First-principles data

r²SCAN predicts that As on Ga's site near the interface of Al2O3 on As-terminated In0.5Ga0.5As(001) (at a depth of 8.3 Å in In<sub>0.5</sub>Ga<sub>0.5</sub>As, measured from interface 1 between its upper As-terminated (001) face and Al<sub>2</sub>O<sub>3</sub>) (remark: one site in one model; shallow levels aren't counted) has a stable charge across the gap of In0.5Ga0.5As of 1 e.